DFT results

Calculations on an inhibitor layer of pyridine (bound by pyridine → C5H4N* + ½ H2) on clean W(110) surface (lateral cell area: 1.48 nm²) with optB88-vdW//r2SCAN+rVV10 (remark: r2SCAN+rVV10 missed its lab check on layers' densities and losses) yield a stepwise reaction energy per added molecule for a coverage increase from 0 to 0.7 molecules/nm² of -2.05 eV, a stepwise reaction energy per added molecule for a coverage increase from 0.7 to 1.3 molecules/nm² of -2.00 eV, a stepwise reaction energy per added molecule for a coverage increase from 1.3 to 2 molecules/nm² of -1.96 eV, a stepwise reaction energy per added molecule for a coverage increase from 2 to 2.7 molecules/nm² of -1.90 eV, a stepwise reaction energy per added molecule for a coverage increase from 2.7 to 3.4 molecules/nm² of -1.34 eV and a stepwise reaction energy per added molecule for a coverage increase from 3.4 to 4 molecules/nm² of -1.10 eV.
With ωB97M-V/SMD//B3LYP-D4, we obtain for the reaction of the silicon oxynitride model cluster Si(OSiH3)3-NHSiH3 with H3PO4 in water to break the Si–N bond (3 additional explicit water molecules, 1 M etchant, associative mechanism) (remark: this method missed its lab check; ωB97M-V's Si-N barriers are far below those from measured etch rates) a gas-phase electronic contribution to the activation free energy at 25 °C of -78.7 kJ mol⁻¹, a continuum solvation correction ΔΔG_solv to the free-energy barrier at 25 °C of 50.4 kJ mol⁻¹, a ΔZPE term of the free-energy barrier ΔG‡ at 25 °C of 16.7 kJ mol⁻¹, a ΔH‡_thermal (25 °C, excl. ZPE) of -5.2 kJ mol⁻¹ and a −TΔS‡ at 25 °C of 73.2 kJ mol⁻¹.
Calculations on a full inhibitor layer of C6H6 (bound by C6H6 → C6H5* + ½ H2) on clean Mo(110) surface (in-plane cell area 1.54 nm², areal density of 2.6 molecules/nm²) with RPBE//r2SCAN+rVV10 (remark: r2SCAN+rVV10 missed its lab check on layers' densities and losses) yield a mean reaction energy, ΔE_rxn, per molecule of 0.04 eV and a ΔE for re-adding the most weakly bound molecule to the layer of 0.31 eV.
Calculations on Cl replacing Si at the (103)[010] STGB in C11b MoSi2 (solute coverage of one atom per 0.99 nm²) with DFT (PBEsol) (remark: not checked against measurements) yield a Rice-Wang change in work of separation per solute atom, solute at its most stable site on either fracture surface (negative if embrittling) of -3.67 eV.
Calculations on an N atom (bonded to 2 C and Zr) of intact adsorbed Zr(NMe2)4 on clean Ru(0001) surface (adsorbate coverage of 0.99 per nm²) with r2SCAN+rVV10 yield a d_min(N–C) of 1.44 Å, a d_max(N–C) of 1.45 Å, a nitrogen–zirconium bond length of 2.11 Å and a height above the topmost non-hydrogen atom of the adsorbate-free surface of 4.6 Å.
With r2SCAN+rVV10, we obtain for the etch reaction AlF3(s) + 2 Hdmae(g) → AlF(dmae)2(g) + 2 HF(g) (dmae = 2-dimethylaminoethoxide) of periodic bulk crystal of AlF3 in R-3c an overall energy of reaction per atom etched of 2.35 eV.
With RPBE//r2SCAN+rVV10, we obtain for the reaction Hf(CF3COO)4* + 4 H* (on O) → Hf vacancy holding 4 H + Hf(CF3COO)4(g) at a top Hf atom (originally bonded to 5 O) on bare amorphous HfO2 surface (lateral cell area of 1.19 nm²) (remark: not checked against measurements; a state may be metastable; crowded by its periodic images; one patch of a glass that a learned potential made) an energy to desorb the etch product of 0.48 eV.
Calculations on the etch step (*Ge)2(*SiH)SiH + H2O2(g) → (*Ge)2SiH(OH) + *SiH(OH) (H2O2 breaking the Si-Si dimer bond; Ge in place of two of the site's Si neighbours) on mono-H-terminated Si(100)-(2×1) (one H bonded to each dimer atom) (lateral cell area of 1.18 nm²) with r2SCAN+rVV10 (remark: not checked against measurements; other bonds change too) yield an E(product) − E(separated reactants) of -5.09 eV.
With r2SCAN with semicore states, we obtain for an In atom (bonded to 5 O at 2.05 to 2.17 Å) in amorphous indium gallium zinc oxide with an atomic ratio of In:Ga:Zn = 2:1:1 (defect-free, melt-quenched sample 2) (remark: such values missed their lab check, which had only other elements; a learned potential made the glass; the sign means little, as η is near 1) a C_Q (e²qQ/h) of ¹¹⁵In of 189 MHz.
With r2SCAN+rVV10, we obtain for one niobium atom on an unsupported, defect-free monolayer of 1H-MoSe2 (remark: not checked against measurements; a trap on the path costs more to leave; assumes that the spin changes freely) a permeation barrier across the sheet, referenced to the landing site of 0.69 eV.
Calculations on gaseous GaMe(OEt) (name: ethoxo(methyl)gallium) with ωB97X-D3(BJ) yield a ZPE of 2.875 eV.
With r2SCAN-D4//PBE0-D3(BJ), we obtain for the gas-phase reaction Ge(OEt)2 → Ge(OEt) + OEt (remark: not checked against measurements) a BDE at 298 K of 368.2 kJ mol⁻¹.
Calculations on the reaction Co(acac)* → Co(CH3C(O)CHC(CH2)O)* + H* on Co(0001) (acac: acetylacetonate) with r2SCAN+rVV10//rev-vdW-DF2 (remark: the same calculation in rev-vdW-DF2 missed its lab check) yield a forward activation barrier from the adsorbed reactant of 0.38 eV.
With scalar-relativistic r2SCAN, we obtain for an isolated system of one neutral silicon atom and one neutral arsenic atom (for the lowest-energy unrestricted determinant found) a net number of unpaired electrons at 0.2 Å of 3, a net number of unpaired electrons at 0.25 Å of 3, a net number of unpaired electrons at 0.3 Å of 3, a net number of unpaired electrons at 0.35 Å of 3, a net number of unpaired electrons at 0.4 Å of 1 and a net number of unpaired electrons at 0.45 Å of 1.
With PBE0-D3(BJ)//ωB97X-D3(BJ), we obtain for the gas-phase dissociative ionization e⁻ + Nb(O)Me2 → Nb(O)Me⁺ + CH3 + 2 e⁻ (remark: not checked against measurements) a thermodynamic energy threshold E_thr at 0 K of 10.24 eV.
With transition-state theory on r2SCAN+rVV10, we obtain for the reaction O-H* + Hf(OiPr)4 → O-Hf(OiPr)3* + iPrOH (Hf(OiPr)4 = tetraisopropoxohafnium) on Cu2O(100) with bridging OH at an areal density of 5.6/nm², standing in for copper's native oxide (cell footprint 1.43 nm², gas pressure set to 10 Pa) (remark: this method missed its lab check on sticking probabilities; crowded by its periodic images; includes a rearrangement of the surface) an Arrhenius activation energy at 250 °C, relative to the adsorbed state of 0.23 eV, a log10 of the frequency factor for reaction of the adsorbed molecule in s⁻¹ at 250 °C of 14.2 and a log k (base 10, k in s⁻¹) for the surface reaction from the adsorbed state at 250 °C of 12.0.
Calculations on the γ-line for a rigid shift of 1/2[1-10] on the (111) plane of indium monophosphide (InP) in #216 (shuffle set) with DFT (r2SCAN) (remark: not checked against measurements) yield an unstable SFE with both in-plane and out-of-plane relaxation of 904 mJ/m² and a u_max/u_slip on the γ-line, relaxed both normal to the plane and sideways of 0.5.
Calculations on amorphous indium zinc oxide (In:Zn = 1:3 in atomic ratio) with interstitial hydrogen (charge -1 (hydroxyl), O–Zn bond lengths 1.94 and 2.14 Å, O–In 2.45 Å, H to next O 1.99 Å) with DFT (r2SCAN) (remark: a learned potential made the glass; this method's wavenumbers just missed their lab check) yield a harmonic vibrational frequency of the O-H stretch of 3508 cm⁻¹, an O–H bond length of 0.977 Å and a net charge on H by Bader partitioning of 0.59 e.
With PBEsol ΔSCF on r2SCAN geometries, we obtain for zinc substituting for hafnium in hafnon (hafnium(IV) silicate) (charge -2, atom: Si with 4 O at 1.60 to 1.64 Å, 3.0 Å from the defect) (remark: such values missed their lab check; the frozen core may make Si's shifts 10 to 20% too large) a binding-energy shift of the Si 2p photoemission peak from its position in the defect-free material of -0.95 eV.
With B2GP-PLYP-D3(BJ)//ωB97X-D3(BJ), we obtain for gaseous Ti(NH2)3 (name: triamidotitanium) (remark: not checked against measurements; a ground state's spin is unsure; more diffuse functions might bind the anion more; the ion is at best metastable) an adiabatic electron affinity EA_ad of -0.22 eV and a negative-ion vertical detachment energy of 0.09 eV.
Calculations on polar orthorhombic (Pca21) ZrO2 with Sn on 6.25% of the cation sites (stress-free, one quasi-random Zr30Sn2O64 cell, uniform polarization reversal with oxygen crossing the cation planes, through Pbcm) with HSE06 on r2SCAN+rVV10 geometries (remark: not checked against measurements) yield a ΔEsw (switching barrier) of 164.3 meV per formula unit.
With DFT (r2SCAN), we obtain for the fcc Ir(111) / D513 Ni2Al3(11-20) junction (stack order bottom → top, 11:2 coincidence-lattice match, strained by at most 2.6%, twist angle 2° between consecutive crystals' close-packed rows) (remark: an idealized interface) an interlayer distance, lower Ir to upper Ni2Al3 of 2.13 Å, a nearest-neighbour Ir–Al distance from the lower Ir to the upper Ni2Al3 of 2.48 Å and a nearest-neighbour Ir–Ni distance from the lower Ir to the upper Ni2Al3 of 2.49 Å.
Calculations on V single atom on a free-standing 1H-MoS2 monolayer with a single O-for-S substitution in the top S layer (at the site where it settles coming from above, 81 atoms per repeat unit of the sheet) with r2SCAN+rVV10 yield an absolute HOMO level on the vacuum scale, atom side of -4.68 eV and a lowest unoccupied level relative to vacuum on the atom side of -4.27 eV.
With rev-vdW-DF2, we obtain for a single Ti adatom on monolayer WS2 (no reaction with the surface) (remark: the same calculation in r2SCAN+rVV10 missed its lab check) an energy gain on adsorption of an isolated atom, E(slab) + E(free atom) − E(adatom/slab) of 2.16 eV.